{"formula": "Ba2I6KTl", "sg": "R3", "case": "point defect Cs_Ba (site 1 of 2), on 1 of 8 sublattice sites", "xc": "DFT-PBEsol", "substitutional energy [eV]": 2.8}
{"formula": "4H-SZn", "sg": "P6_3mc", "case": "point defect Sc_Zn (site 2 of 2), on 1 of 16 sublattice sites", "xc": "OFR2", "remark": "doubtful: it includes the strain energy of another functional's geometry", "substitutional energy [eV]": -0.4}
{"formula": "Y5Ge3", "sg": "P63/mcm", "case": "Al substituting for Ge, 1 in 12", "xc": "hybrid DFT (HSE06)", "substitutional energy [eV]": 1.4}
{"formula": "Hf3Te2", "sg": "I4/mmm", "case": "Co substituting for Hf (10-fold site), 1 in 15", "xc": "r2SCAN+rVV10", "substitutional energy [eV]": 1.1}
{"formula": "Co2P2Y", "sg": "P4/nmm", "case": "point defect Ru_Co (4-fold site), on 1 of 16 sublattice sites", "xc": "DFT-PBEsol", "substitutional energy [eV]": -0.1}
{"formula": "Al6Fe", "sg": "Cmcm", "case": "point defect Zn_Al (site 2 of 3), on 1 of 24 sublattice sites", "xc": "DFT (LDA)", "remark": "doubtful: it includes the strain energy of another functional's geometry", "substitutional energy [eV]": -0.1}
{"formula": "Ge12Pt4Th", "sg": "Im-3", "case": "point defect Ag_Pt, on 1 of 8 sublattice sites", "xc": "r2SCAN+SOC", "remark": "doubtful: it includes the strain energy of another functional's geometry", "substitutional energy [eV]": 2.1}
{"formula": "Y4SeS2", "sg": "R-3m", "case": "Br substituting for S, 1 in 8", "xc": "DFT-PBEsol", "substitutional energy [eV]": 2.2}
{"formula": "6R-S2Ta", "case": "point defect N_S (site 1 of 4), on 1 of 16 sublattice sites", "xc": "PBEsol+D3(BJ)", "remark": "doubtful: the cells may differ in a second way, such as a distortion that only some of them made, so their differences needn't come from the stated change", "substitutional energy [eV]": 0.9}
{"formula": "L12 FePd3", "sg": "Pm-3m", "case": "Y substituting for Pd, 1 in 24", "xc": "MACE-MPA-0 (machine-learned potential)", "substitutional energy [eV]": -0.9}
{"formula": "AlSi5Sr4Zn2", "sg": "P-6m2", "case": "point defect Hg_Zn, on 1 of 6 sublattice sites", "xc": "OFR2", "remark": "doubtful: it includes the strain energy of another functional's geometry", "substitutional energy [eV]": 0.1}
{"formula": "α-Sn", "sg": "Fd-3m", "case": "Li substituting for Sn, 1 in 32", "xc": "r2SCAN+rVV10", "remark": "doubtful", "substitutional energy [eV]": 1.3}
{"formula": "Ga4As3Sb", "sg": "Pmm2", "case": "Sn substituting for As (site 1 of 2), 1 in 12", "xc": "DFT-PBEsol", "remark": "doubtful", "substitutional energy [eV]": 1.1}
{"formula": "In7AlP2Sb6", "sg": "Pm", "case": "Hf substituting for In (site 3 of 7), 1 in 14", "xc": "DFT (r2SCAN)", "remark": "doubtful", "substitutional energy [eV]": 0.7}
{"formula": "L21 Co2GaMn", "case": "point defect Bi_Co, on 1 of 16 sublattice sites", "xc": "DFT (r2SCAN)", "substitutional energy [eV]": 2.6}
{"formula": "F6SnSr", "sg": "R-3", "case": "point defect Ga_Sn, on 1 of 4 sublattice sites", "xc": "DFT (r2SCAN)", "substitutional energy [eV]": 3.5}
{"formula": "AuLa2PtZn4", "sg": "Amm2", "case": "point defect Ni_Pt, on 1 of 4 sublattice sites", "xc": "WC", "remark": "doubtful: it includes the strain energy of another functional's geometry", "substitutional energy [eV]": 1.5}
{"formula": "Bi3Sr5", "sg": "P6_3/mcm", "case": "point defect Ca_Sr (3-fold site), on 1 of 20 sublattice sites", "xc": "DFT-PBEsol", "substitutional energy [eV]": 0.1}
{"formula": "ordered In0.375Ga0.625Se0.75S0.25", "sg": "Pm", "case": "point defect Al_Ga (site 4 of 5), on 1 of 10 sublattice sites", "xc": "DFT (LDA)", "remark": "doubtful: it includes the strain energy of another functional's geometry", "substitutional energy [eV]": -0.4}
{"formula": "In9Mg2Sn", "sg": "P4/mmm", "case": "point defect Al_Mg, on 1 of 4 sublattice sites", "xc": "hybrid DFT (HSE06)", "substitutional energy [eV]": 0.7}
{"formula": "Cd2F5K", "sg": "Immm", "case": "point defect S_F (3-fold site), on 1 of 20 sublattice sites", "xc": "DFT (r2SCAN)", "substitutional energy [eV]": 5.1}
{"formula": "In3PtY4", "sg": "P4/mmm", "case": "point defect Au_Pt, on 1 of 4 sublattice sites", "xc": "DFT (r2SCAN)", "remark": "doubtful", "substitutional energy [eV]": 0.6}
{"formula": "Rh3Ti5", "sg": "Im-3m", "case": "point defect Co_Rh, on 1 of 12 sublattice sites", "xc": "DFT-PBEsol", "substitutional energy [eV]": 1.0}
{"formula": "ordered Hf0.5Ti3.5CN", "sg": "Pmm2", "case": "point defect P_C (site 2 of 2), on 1 of 8 sublattice sites", "xc": "DFT (r2SCAN)", "substitutional energy [eV]": 0.6}
{"formula": "Cd3Hg3S4Se2", "sg": "P3m1", "case": "point defect P_Se (next to 4 Cd), on 1 of 6 sublattice sites", "xc": "hybrid DFT (HSE06)", "remark": "doubtful: it includes the strain energy of another functional's geometry", "substitutional energy [eV]": 2.6}
{"formula": "Si2Y", "sg": "P6/mmm", "case": "point defect Ag_Y, on 1 of 8 sublattice sites", "xc": "PET-OMAD-S (machine-learned potential)", "substitutional energy [eV]": 3.6}
{"formula": "C14 Laves phase Na2Ba", "sg": "P63/mmc", "case": "Mg substituting for Na (site 1 of 2), 1 in 24", "xc": "DFT (r2SCAN)", "substitutional energy [eV]": 0.1}
{"formula": "Al4Ga4N7P", "sg": "Pm", "case": "point defect Si_Al (site 1 of 4), on 1 of 8 sublattice sites", "xc": "MACE-MPA-0 (machine-learned potential)", "substitutional energy [eV]": 1.2}
{"formula": "MgSe8Zr4", "sg": "C2/m", "case": "point defect Te_Se (site 1 of 3), on 1 of 16 sublattice sites", "xc": "DFT (r2SCAN)", "substitutional energy [eV]": 0.9}
{"formula": "Mo7Pt3W2", "sg": "Pm", "case": "point defect Ti_Mo (site 3 of 4), on 1 of 14 sublattice sites", "xc": "DFT (r2SCAN)", "substitutional energy [eV]": -0.7}
{"formula": "BaHf2O6Pb", "sg": "Amm2", "case": "point defect Nb_Hf, on 1 of 6 sublattice sites", "xc": "r2SCAN+rVV10", "remark": "doubtful: it includes the strain energy of another functional's geometry", "substitutional energy [eV]": 3.4}
{"formula": "Mo3Ir", "sg": "Pm-3n", "case": "Ce substituting for Mo, 1 in 24", "xc": "MACE-MPA-0 (machine-learned potential)", "substitutional energy [eV]": 0.7}